Calculated properties

## Al3 Sc1 (space group #221), antisite disorder, long-range order parameter S = 0.90, with 1 fully ordered and 0 fully disordered
DFT (PBEsol) results
density of states at the Fermi level: 0.41 states/(eV atom)
total energy per atom referenced to the perfect lattice: 0.061 eV atom⁻¹